Relaxed structures from a DFT study of the aqueous oxidation of the In-As bond of In(OH)2(H2O)-AsH2 (a cluster model of InAs) by Br2; 3 further explicit waters, multistep oxidation

They can include metastable forms and fragments. Learned potentials proposed many of the starting structures.

An intermediate (1 As, 2 Br, 12 H, 1 In and 6 O atoms, singlet), relaxed in B3LYP-D4 in a continuum of water:
22
pbc="F F F"
O 0.024 1.283 2.115
In -0.154 0.612 0.187
O -0.711 -0.269 -1.603
O 1.458 1.927 -0.726
As -2.117 -1.457 1.225
Br 4.309 0.496 -0.146
Br -1.201 -2.776 3.015
O 0.548 -2.614 -1.354
O -1.705 2.285 -0.246
O 1.446 -0.957 0.574
H -0.75 1.818 2.345
H -0.413 0.286 -2.341
H 1.466 2.826 -0.356
H 2.377 1.57 -0.58
H -2.664 -2.627 0.431
H -3.411 -1.112 1.935
H 1.15 -2.79 -2.093
H 0.045 -1.789 -1.609
H -1.473 3.156 0.117
H -1.869 2.43 -1.193
H 2.357 -0.613 0.396
H 1.289 -1.683 -0.09

The products' complex (1 As, 2 Br, 12 H, 1 In and 6 O atoms, singlet), relaxed in B3LYP-D4 in a continuum of water:
22
pbc="F F F"
O 0.755 -0.535 1.046
In 1.326 0.823 -0.491
O 1.642 2.416 1.204
O -0.912 1.369 -0.408
As -2.264 -2.293 -0.254
Br 1.534 2.743 -2.253
Br 3.846 0.05 -0.44
O 0.607 -0.659 -2.074
O -0.422 -2.397 -0.423
O -1.512 0.403 2.014
H 1.525 -0.809 1.566
H 1.62 1.989 2.077
H -1.292 1.119 0.481
H -1.093 2.314 -0.531
H -2.503 -3.587 -1.029
H -2.498 -1.433 -1.5
H 0.196 -1.437 -1.581
H 0.94 3.089 1.235
H -2.167 -0.305 1.905
H -0.007 -1.801 0.268
H -0.633 -0.036 1.821
H 1.312 -1.024 -2.634
